With LDA, we obtain for Cu4AgNi3 (Pmm2) a net magnetic moment of 0.0 μB/atom.
Calculations on the (010) surface of KTlO (C2/m) (7.2 Å film) with HSEsol yield an electron affinity of 2.0 eV.